Formula	Space group	System	Method	Remark	Result
dissociative electron ionisation of an isolated TaHCl molecule giving neutral TaCl, H⁺ and 2 outgoing electrons	-	-	PBE0-D3(BJ)//ωB97X-D3(BJ)	not checked against measurements; includes a large, rough spin-orbit shift; a ground state's spin is unsure	thermochemical threshold at 0 K 16.65 eV
Ni solute at the CSL-matched Cu(111)‖Ru(0001) interface	-	A = 0.72 nm² per solute, coincidence lattice of 13:12 surface meshes, azimuthal rotation 16.1°, Ru strained by -2.7% and -2.7%	RPBE	the same calculation in r2SCAN missed its lab check; an idealized interface, with no sites tried inside the Ru; the conductor would break within itself first	Rice-Wang change in cleavage work per impurity atom (negative when embrittling), impurity left on the Cu side of the cleaved interface 0.07 eV
bare Cu(111) surface	-	O atom (in O2; bonded to O, and to Cu of the surface) of reacted O3 (split into O2 (on Cu) and O (on Cu)), surface concentration Γ = 1.14 nm⁻²	r²SCAN+rVV10	other products may be lower	O-O bond distance 1.45 angstrom; O–Cu(surf) bond length 1.88 angstrom; Δz above the uppermost heavy atom of the adsorbate-free surface 1.7 angstrom
clean Ge(100)-p(2×2) surface with asymmetric dimers	-	surface Ge atom (bonded to 3 Ge, and to Hf of the adsorbate; 0.3 Å below the adsorbate-free surface's top heavy atom) beside the adsorbed product of the step HfCl4 → HfCl3* + Cl*, surface concentration Γ = 0.78 nm⁻²	r²SCAN on r²SCAN+rVV10 geometries	the product may have lower forms	net Bader charge of the germanium atom in the ground state -0.28 e; Bader charge on Ge in the core-hole state, including the charge of the hole -0.56 e
Si(100)-(2×1), with one H on each dimer atom, then modified (added HCl: 1.7 per nm²)	-	recoil ejection of Cl from the surface, kick along the outward normal to the Cl atom, which has 1 Cl-Si bond to the surface and is outermost, 1.18 nm² cell at 0 K	r²SCAN+rVV10 on r²SCAN geometries	the same calculation in r2SCAN missed its lab check on differences between elements' cohesive energies	rigid dissociation energy for loss of neutral Cl (no atoms relaxed) 4.21 eV
CaPtP	Pmc21	r2SCAN structure, axes a < c < b	r²SCAN + Boltzmann transport with a constant relaxation time	this method missed its lab check on Hall coefficients for a constant mean free path; its Fermi surface is small, so slight doping could change this greatly; it has a gap, or nearly one, in some functional, so may be no metal; a component's sign depends on the scattering that is assumed; so anisotropic that a polycrystal's value can lie far from the mean	ordinary Hall coefficient R0 at 295 K in a weak field parallel to a (negative for electron-like carriers) 436 ×10⁻¹⁰ m³/C; low-field ordinary Hall constant at 295 K for a field applied along the b direction (positive if hole-like) 300 ×10⁻¹⁰ m³/C; ordinary Hall coefficient R0 in the low-field limit (T = 295 K, H ∥ c, negative for electrons) 1.78 ×10⁻¹⁰ m³/C; direction-averaged initial slope dρ_H/dB of the ordinary Hall resistivity at 295 K (negative if electron-like) 246 ×10⁻¹⁰ m³/C
elementary step RhCl(CO)2* → Rh(CO)2* + Cl* on Cl-covered Rh(111) with 6.0 preadsorbed Cl atoms per nm²	-	simulation cell of 1.01 nm² in the surface plane	harmonic transition-state theory on r²SCAN+rVV10//rev-vdW-DF2	the same calculation in rev-vdW-DF2 missed its lab check on clean surfaces' barriers; an adsorbed state may be short-lived; no saddle, and the path may rise further; the slab's lower magnetic state isn't used; may be too fast, as any rise to the separated fragments isn't counted	lg(k_fwd/s⁻¹) at 200 °C -12.6; lg(k_fwd/s⁻¹) at 300 °C -8.2; lg(k_fwd/s⁻¹) at 400 °C -5.1
bare Mo(110)	-	reaction MoO2Cl2 → MoOCl2* + O* at a full inhibitor layer of methanethiol (bound by MeSH → CH3S* + ½ H2; 7.8 per nm²), 1.54 nm² cell	r²SCAN+rVV10	-	transition-state Bader charge of the reacting O atom -1.11 e